Simulation summary

InZnAsS (space group R3m, rhombohedral) by r2SCAN+rVV10 -> crystal density 4.97 g cm⁻³, formation energy with respect to competing phases 114 meV/atom, cohesive energy 3.16 eV atom⁻¹
ZnBa₂P₂ (space group Ibam, orthorhombic) by r2SCAN+rVV10 -> crystal density 4.73 g cm⁻³, formation energy with respect to competing phases -46 meV/atom, cohesive energy 3.76 eV atom⁻¹
Fe₁₆Hf₆Si₇ (space group Cm, monoclinic), no spin by r²SCAN -> crystal density 9.91 g cm⁻³, cohesive energy 5.25 eV atom⁻¹, electronic density of states at the Fermi level N(EF) 0.994 per eV per atom
Be₃YAs₃ (space group R-3, rhombohedral) by r2SCAN+rVV10 -> crystal density 4.55 g cm⁻³, formation energy with respect to competing phases -4 meV/atom, cohesive energy 4.26 eV atom⁻¹
Ir₃OsLu₂ (space group P6₃/mmc, hexagonal) by r²SCAN -> crystal density 17.91 g cm⁻³, formation energy with respect to competing phases 5 meV/atom, cohesive energy 7.14 eV atom⁻¹, electronic density of states at the Fermi level N(EF) 0.82 per eV per atom
GaHfCu₂ (space group Fm-3m, cubic) by r²SCAN -> crystal density 10.81 g cm⁻³, formation energy with respect to competing phases 69 meV/atom, cohesive energy 4.55 eV atom⁻¹, electronic density of states at the Fermi level N(EF) 0.27 per eV per atom
Ti₂PbBaO₆ (space group Amm2, orthorhombic) by r²SCAN -> crystal density 6.83 g cm⁻³, formation energy with respect to competing phases 3 meV/atom, cohesive energy 6.10 eV atom⁻¹
Os₂Ge₃ (space group P-4c2, tetragonal) by r2SCAN+rVV10 -> crystal density 12.93 g cm⁻³, formation energy with respect to competing phases 12 meV/atom, cohesive energy 5.93 eV atom⁻¹; vs observed: Os2Ge3 (orthorhombic, Ru2Si3 type, Pbcn): density 12.82 g/cm³
Ni₁₂Li₂P₇ (space group P-6, hexagonal) by r²SCAN -> crystal density 6.39 g cm⁻³, formation energy with respect to competing phases -16 meV/atom, cohesive energy 4.55 eV atom⁻¹, electronic density of states at the Fermi level N(EF) 0.52 per eV per atom
Sn₂Ca₅As₆ (space group Pbam, orthorhombic) by r²SCAN -> crystal density 4.39 g cm⁻³, formation energy with respect to competing phases -15 meV/atom, cohesive energy 3.67 eV atom⁻¹
Pt₄K₂As₂P (space group I-4m2, tetragonal) by r²SCAN -> crystal density 9.79 g cm⁻³, formation energy with respect to competing phases 145 meV/atom, cohesive energy 4.21 eV atom⁻¹, electronic density of states at the Fermi level N(EF) 0.23 per eV per atom
Al₉HfTb₂ (space group P4/mmm, tetragonal) by r²SCAN -> crystal density 5.60 g cm⁻³, formation energy with respect to competing phases 28 meV/atom, electronic density of states at the Fermi level N(EF) 0.23 per eV per atom
InSbSe (space group P2₁/m, monoclinic) by r2SCAN+rVV10 -> crystal density 5.97 g cm⁻³, cohesive energy 3.16 eV atom⁻¹
Pd₂Ca₂Si (space group Fdd2, orthorhombic) by DFT-LDA -> crystal density 5.39 g cm⁻³, formation energy with respect to competing phases -16 meV/atom, electronic density of states at the Fermi level N(EF) 0.30 per eV per atom
FeSi₂ (space group P6₂22, hexagonal), no spin by r2SCAN+rVV10 -> crystal density 5.52 g cm⁻³, cohesive energy 4.78 eV atom⁻¹, electronic density of states at the Fermi level N(EF) 0.667 per eV per atom; vs observed: FeSi2 (Cmce): density 5.06 g/cm³ (X-ray)
ordered CuGaTe₀.₅Se₁.₅ (space group C2, monoclinic) by r²SCAN -> crystal density 5.66 g cm⁻³, formation energy with respect to competing phases 14 meV/atom, cohesive energy 3.42 eV atom⁻¹
MgRhIn4 (space group I4/mcm) by r2SCAN+rVV10 -> crystal density 7.61 g cm⁻³, formation energy with respect to competing phases 7 meV/atom, cohesive energy 3.34 eV atom⁻¹, electronic density of states at the Fermi level N(EF) 0.43 per eV per atom
ordered Hg₀.₂₅Zn₀.₇₅Te (space group Pmn2₁, orthorhombic) by r2SCAN+rVV10 -> crystal density 6.36 g cm⁻³, formation energy with respect to competing phases 9 meV/atom, cohesive energy 2.41 eV atom⁻¹
CaSn₇S₈C₈N₈F₈ (space group Cm, monoclinic) by r2SCAN+rVV10 -> crystal density 3.24 g cm⁻³, formation energy with respect to competing phases 270 meV/atom, cohesive energy 4.72 eV atom⁻¹
AgGe2Te3 (space group Immm) by r2SCAN+rVV10 -> crystal density 6.99 g cm⁻³, formation energy with respect to competing phases 24 meV/atom, cohesive energy 3.18 eV atom⁻¹, electronic density of states at the Fermi level N(EF) 0.41 per eV per atom
WTeSe (space group C2/m, monoclinic) by r2SCAN+rVV10 -> crystal density 9.03 g cm⁻³, formation energy with respect to competing phases 16 meV/atom, cohesive energy 4.88 eV atom⁻¹, electronic density of states at the Fermi level N(EF) 0.23 per eV per atom
IrFe₄ (space group I4/m, tetragonal) by r²SCAN -> crystal density 11.09 g cm⁻³, formation energy with respect to competing phases 5 meV/atom, cohesive energy 5.29 eV atom⁻¹, electronic density of states at the Fermi level N(EF) 0.43 per eV per atom
Pt₁₁MnGe₂₄ (space group P2/m, monoclinic) by GGA-PBEsol -> crystal density 10.51 g cm⁻³, formation energy with respect to competing phases 19 meV/atom, electronic density of states at the Fermi level N(EF) 0.39 per eV per atom
InPt₂Dy (space group P6₃/mmc, hexagonal) by r2SCAN+rVV10 -> crystal density 14.00 g cm⁻³, formation energy with respect to competing phases -23 meV/atom, electronic density of states at the Fermi level N(EF) 0.52 per eV per atom
Be₂RhMn (space group Fm-3m, cubic) by r²SCAN -> crystal density 6.92 g cm⁻³, formation energy with respect to competing phases 4 meV/atom, cohesive energy 4.56 eV atom⁻¹, electronic density of states at the Fermi level N(EF) 0.25 per eV per atom
Ga15CrSi16O48 (space group Cm) by r²SCAN -> crystal density 4.20 g cm⁻³, formation energy with respect to competing phases 90 meV/atom, cohesive energy 5.65 eV atom⁻¹
ordered Hf₃Ge₀.₈₇₅Si₀.₁₂₅O₈ (space group P-42m, tetragonal) by r²SCAN -> crystal density 9.38 g cm⁻³, formation energy with respect to competing phases 18 meV/atom, cohesive energy 7.15 eV atom⁻¹
Zn₈Ni₄Sr (space group I4/mmm, tetragonal) by r²SCAN -> crystal density 7.57 g cm⁻³, formation energy with respect to competing phases 38 meV/atom, cohesive energy 2.68 eV atom⁻¹, electronic density of states at the Fermi level N(EF) 0.47 per eV per atom
ZrCuRbTe₃ (space group P2₁/m, monoclinic) by r2SCAN+rVV10 -> crystal density 5.46 g cm⁻³, formation energy with respect to competing phases -27 meV/atom, cohesive energy 4.00 eV atom⁻¹
ThGa2 (space group I41/amd) by GGA-PBEsol -> crystal density 9.54 g cm⁻³, formation energy with respect to competing phases -71 meV/atom, electronic density of states at the Fermi level N(EF) 0.13 per eV per atom
Hf₄UN₅ (space group R-3m, rhombohedral) by r²SCAN -> crystal density 13.94 g cm⁻³, formation energy with respect to competing phases 14 meV/atom, cohesive energy 7.34 eV atom⁻¹, electronic density of states at the Fermi level N(EF) 0.35 per eV per atom
Pd₃CdO₄ (space group Pm-3n, cubic) by r²SCAN -> crystal density 8.62 g cm⁻³, formation energy with respect to competing phases -1 meV/atom, cohesive energy 3.85 eV atom⁻¹, electronic density of states at the Fermi level N(EF) 0.14 per eV per atom